{"compound": "SiO2/Si(110) interface", "system": "Si atom (bonded to 4 O at 1.59 to 1.63 Å; bonded to the added O; 4.3 Å into the amorphous SiO2 from the interface) at a Si dangling bond (backed by three O) with added OH (charge 0; 4.5 Å into the amorphous SiO2 from the interface) in a stack", "method": "HSE06 hybrid DFT", "remark": "one small model of the interface", "ground-state IAO charge of Si [e]": 1.84}